Simulation summary

## amorphous Ga-Zn oxide (Ga:Zn = 5:1), O atom (bonded to 2 Ga and 1 Zn; 3.37 Å from the defect) at an O vacancy (charge +2; the missing O was bonded to 3 Ga; nearest metals Ga at 2.0 Å, Ga at 2.2 Å, Ga at 2.2 Å, Ga at 3.1 Å and Ga at 3.6 Å)
HSE06 on r²SCAN geometries results
remark: such values missed their lab check; a learned potential made the glass
quadrupole coupling C_Q of ¹⁷O: 5.37 MHz

## indium gallium oxide (amorphous, 3 In per 1 Ga), O atom (bonded to 2 In and 1 Ga at 2.04 to 2.22 Å), defect-free, quenched sample 8
DFT (r2SCAN) results
remark: such values missed their lab check; a learned potential made the glass
quadrupole coupling C_Q of ¹⁷O: 5.04 MHz
field-gradient asymmetry η: 0.19

## amorphous In-Zn oxide (In:Zn = 2:1), O atom (bonded to 2 In and 2 Zn at 1.91 to 2.18 Å), defect-free, quenched sample 4
HSE06 on r²SCAN geometries results
remark: such values missed their lab check; a learned potential made the glass
quadrupole coupling C_Q of ¹⁷O: 1.92 MHz

## indium gallium oxide (amorphous, 1 In per 2 Ga), O atom (bonded to 3 Ga; 3.09 Å from the defect) at interstitial H (charge +1; as a hydroxyl; nearest metals Ga at 2.3 Å, Ga at 2.5 Å, Ga at 2.6 Å, In at 2.8 Å and In at 2.9 Å)
LAK on r²SCAN geometries results
remark: such values missed their lab check; a learned potential made the glass
quadrupole coupling C_Q of ¹⁷O: 4.99 MHz

## amorphous Ga-Zn oxide (Ga:Zn = 1:5), O atom (bonded to 3 Ga; 3.79 Å from the defect) at interstitial H (charge -1; as a hydroxyl; nearest metals Zn at 2.4 Å, Ga at 2.4 Å, Zn at 2.5 Å, Zn at 2.7 Å and Zn at 2.7 Å)
HSE06 on r²SCAN geometries results
remark: such values missed their lab check; a learned potential made the glass; metals trap two of the electrons, and in HSE06 such forms are almost never as stable as charge +1; includes a lasting rearrangement of the glass
quadrupole coupling C_Q of ¹⁷O: 5.55 MHz

## amorphous In-Ga-Zn-O (In:Ga:Zn = 1:4:1), O atom (bonded to 1 In, 1 Ga and 1 Zn at 1.83 to 2.00 Å), defect-free, quenched sample 7
DFT (r2SCAN) results
remark: such values missed their lab check; a learned potential made the glass
quadrupole coupling C_Q of ¹⁷O: 5.73 MHz
field-gradient asymmetry η: 0.43

## amorphous In-Ga-Zn-O (In:Ga:Zn = 2:1:3), O atom (bonded to 1 In, 1 Ga and 2 Zn; 3.83 Å from the defect) at an O vacancy holding one H (charge +1; as H on metal; the missing O was bonded to 2 In and 2 Zn; nearest metals Zn at 1.8 Å, In at 2.0 Å, In at 2.5 Å, Zn at 2.7 Å and In at 3.5 Å)
LAK on r²SCAN geometries results
remark: such values missed their lab check; a learned potential made the glass
quadrupole coupling C_Q of ¹⁷O: -2.70 MHz

## amorphous In-Ga-Zn-O (In:Ga:Zn = 4:1:1), O atom (bonded to 3 In at 2.04 to 2.23 Å), defect-free, quenched sample 6
HSE06 on r²SCAN geometries results
remark: such values missed their lab check; a learned potential made the glass
quadrupole coupling C_Q of ¹⁷O: 5.52 MHz